Calculated properties

Compound  Space group  System  Method  Remark  Result
Ta₄Al₂CN  #164  -  AM05  -  DOS near E_F (about ±0.4 eV) 0.308 states/eV per atom
Ga₇PAs₆  #160  neutral vacancy on the Ga sublattice (VGa) (site 7 of 7), 42-atom supercell, referenced to the pure elements  PET-OMat-S (machine-learned potential)  -  ΔE_f 2.93 eV
hexagonal close-packed Al  -  substitutional Li (LiAl), 6.25% Li-doped  LAK  -  DOS near E_F (about ±0.4 eV) 0.383 states/eV per atom
Sr4As2ClBr  P2/m  -  r2SCAN  doubtful  electron effective mass 0.44 m_0
Ti₆C₂N  #136  (100)-oriented surface, 9.9 Å slab  PBEsol  -  surface energy γ 2.99 J m-2
half-Heusler MgPdSb  -  Sn substituting for Sb (SnSb), 12.5% Sn-doped  WC  -  DOS near E_F (about ±0.4 eV) 0.381 states/eV per atom
HfPtNiZn  I-4m2  Zr substituting for Hf, 1 in 8  optPBE-vdW  -  DOS near E_F (about ±0.4 eV) 0.515 states/eV per atom
IrIn₃  #63  -  r2SCAN  -  cell parameter a 3.986 Å; b 9.626 Å; lattice constant c 8.716 Å
TiCoSi  #11  -  PET-OMat-S (machine-learned potential)  -  shear modulus (VRH average) 89.00 GPa; aggregate Young's modulus Y (VRH) 228.4 GPa; isotropic Poisson ratio (VRH) 0.283; longitudinal sound speed in the polycrystalline material 7.167 km/s; polycrystalline transverse sound velocity 3.942 km/s; θ_D from elastic constants 555.9 K
W2ReS4Se2  Cm  -  LDA  doubtful: it includes the strain energy of another functional's geometry  heat of formation -0.71 eV per atom
PdAu₆In₂  #12  (100)-oriented surface, 8.9 Å slab  r2SCAN  -  work function 4.54 eV
MgLa₂Cu₂  #127  (101)-oriented surface, 7.0 Å slab  HSE06  -  calculated band gap 0.00 eV
Ca₂RhPt₃Si₄  #115  neutral vacancy on the Si sublattice (VSi) (site 1 of 3), 40-atom simulation cell  LDA  -  DOS near E_F (about ±0.4 eV) 0.449 states/eV per atom
NiCu₃  #123  (110)-oriented surface, 8.8 Å slab  LDA  -  DOS near E_F (about ±0.2 eV) 0.704 states/eV per atom
InGa2P3  C2/m  (100) surface, 17.9 Å film  r2SCAN  -  E_vac − E_CBM 4.04 eV
Ta₂NbRu₂Cu  -  thin film exposing the (110) face, around 8 Å in thickness  PBEsol  -  DOS near E_F (about ±0.2 eV) 0.671 states/eV per atom
GdRu4Sn6  I-42m  (001) surface, 9.8 Å film  PBEsol  -  average nearest-neighbor distance ⟨d_NN⟩ 2.651 Å; extent of the slab's atomic coordinates along the surface normal 8.858 Å; shortest interatomic contact 2.570 Å
LiAgPb₂Cl₆  #146  neutral antisite Ag on the Pb sublattice (AgPb) (site 1 of 2), 40-atom supercell, referenced to the pure elements  MACE-MPA-0 (machine-learned potential)  -  ΔE_f 2.17 eV
SrY₃In₂  #26  -  optPBE-vdW  doubtful: it includes the strain energy of another functional's geometry  heat of formation -0.34 eV per atom
ScAgF4  P21/c  (010) surface, 5.2 Å film  LDA  -  calculated min. direct gap 3.441 eV
Ba₂SH₂  #164  (112̄0)-oriented surface, 8.9 Å slab  TPSS  doubtful: it includes the strain energy of another functional's geometry  surface energy γ 0.47 J m-2
1T-TiSe2  P-3m1  Re substituting for Ti, 25% Re  rVV10  -  cell parameter a 3.502 Å; lattice constant c 6.190 Å; average bond length at the dopant site (6 nearest neighbors) 2.573 Å; change in average atomic volume -2.386 %
Fr₄NaAg₃S₄  #12  -  r2SCAN  -  harmonic mean of the directional hole effective masses 1.239 m_0; energy of mixing ΔE_mix (reference states: FrAgS and FrNaS, both in space group Cmcm) -1.470 meV per atom
CoSe₂  #227  (001)-oriented surface, 7.2 Å slab  HSE06  doubtful: it includes the strain energy of another functional's geometry  surface energy γ 0.77 J m-2